First-principles data

Q: What does LDA give for GeSi2O6 (space group C222)?
A: The computed smallest direct gap is 4.546 eV.